Simulation summary

Tb2Fe12P7 (space group Pm); r2SCAN (remark: 4f moments left out; the magnetic order is undecided); highest magnetic moment on any atom: 2.82 Bohr magnetons; saturation magnetisation μ_0M_s: 0.18 T; abs(P(EF)): 15 %; energy of the lowest non-ferromagnetic order relative to the ferromagnetic state: -36 meV per magnetic atom
Ag2HgGeSe4 (space group I-42m); r2SCANh; net magnetization: 0.00 μ_B/atom
MnGeO4 (space group I41md); r2SCAN+U; bulk modulus B: 250 GPa
AuCd3(2 1 0) surface (space group Pm-3m); r2SCAN; surface energy: 0.51 J/m²
Y2ZrO5 (space group Pnma); DD-RSH-CAM with spin-orbit coupling; computed bandgap difference (lowest direct − fundamental, DD-RSH-CAM): 0.00 eV
Mn3OF5 (space group C2/m); r2SCAN; formation enthalpy: -2.73 eV atom⁻¹
Sc5O6 (space group C2/m); r2SCAN; r2SCAN resistivity of a square wire of width 8 nm at 300 K: 24.1 uOhm cm
tetragonal TaNi3; r2SCAN; calculated density: 12.35 g/cm^3; energy above the convex hull of competing phases: -73 meV/atom; cohesive energy (E_coh): 5.82 eV atom⁻¹; electronic density of states at the Fermi level N(EF): 0.36 per eV per atom
Zn3BeTe4 (space group P-43m); r2SCAN+rVV10; bulk modulus B: 54 GPa
hexagonal CdSe; strained cells' stresses (r2SCAN); P-wave modulus (AMSET input): 71 GPa
Ag2HgO2 (space group P43212); r2SCAN; r2SCAN-BTE κl ∥ a at 300 K: 1.23 W m⁻¹ K⁻¹; BTE-calculated b-direction phonon thermal conductivity κph at 300 K in r2SCAN: 1.23 W m⁻¹ K⁻¹; κph ∥ c (300 K, BTE, r2SCAN): 2.44 W m⁻¹ K⁻¹; Λ at κ_cum/κL = 0.5 (r2SCAN phonon BTE, 300 K): 9.6 nm; isotopically pure average lattice thermal conductivity at 300 K (r2SCAN, BTE): 1.64 W m⁻¹ K⁻¹; four-phonon scattering rate of heat-carrying phonons normalized to their total rate at 300 K (Boltzmann equation, r2SCAN functional): 13.8 %
Y4GeSi3 (space group Pmm2); r2SCAN, with independent particles; optical constant k of the film at 365 nm: 2.47; n_film(365 nm): 2.88
ordered In0.75Al0.25P (space group I-42m); HSE06; V/N: 24.2 Å³ per atom
Zr6NiGa2 (space group P-62m); r2SCAN; highest magnetic moment on any atom: 0.06 Bohr magnetons; saturation magnetisation μ_0M_s: 0.06 T; abs(P(EF)): 22 %
Sr2Pd3In (space group R-3m); r2SCAN; majority-minus-minority spin polarisation of the current: 0.00 %; ħω_p (minimum over directions): 3.69 eV; maximum plasma frequency over all directions: 4.47 eV; ρλ: 18.4 10⁻¹⁶ Ω m²; ρ0λ along the optimal transport axis: 14.4 10⁻¹⁶ Ω m²; product of bulk resistivity and mean free path along the least favourable axis: 21.4 10⁻¹⁶ Ω m²
CaB2C2 (space group I4/mcm); an NMR calculation (GIPAW in r2SCAN-L, calibrated on measured shifts); mean δ(¹³C): 116.3 ppm